DFT results

RuO2 (P42/mnm, tetragonal), one C atom captured by the Ru monovacancy, C coordinated by 3 O by r2SCAN (remark: run without spin, though r2SCAN would give the crystal moments) => shortest C-O distance 1.30 Å, distance of C from the nearest ideal Ru site (a vacated one) 1.05 Å